DFT results

r2SCAN meta-GGA gives Ag2BiMnS4 in Pmn21 a states at Fermi level with spin-orbit coupling of 0.29 per eV per atom.